[r2SCAN meta-GGA] Mg5ZnAl2 (Cmcm, No. 63): ε″ (interband, 0.5 eV) = 236, ε″ (interband, 0.75 eV) = 114, ε″ (interband, 1 eV) = 71, ε″ (interband, 1.25 eV) = 49, ε″ (interband, 1.5 eV) = 29, ε″ (interband, 2 eV) = 13
[r2SCAN meta-GGA] Ag2InAl2 (P4/mbm, No. 127): ε″ (interband, 3 eV) = 8.4, ε″ (interband, 5 eV) = 2.2
[r2SCAN meta-GGA] Cr5B3 (I4/mcm, No. 140): ε″ (interband, 0.5 eV) = 120, ε″ (interband, 0.75 eV) = 67, ε″ (interband, 1 eV) = 37, ε″ (interband, 1.25 eV) = 23, ε″ (interband, 1.5 eV) = 20, ε″ (interband, 2 eV) = 19
[r2SCAN+rVV10] La6SiAs2Te3 (C2/m, No. 12): ε″ (interband, 3 eV) = 7.5, ε″ (interband, 5 eV) = 8.8